We ran DFT-r2SCAN on Mg2ZrAlB8 [Pm] and found that its formation energy per atom is -0.36 eV per atom.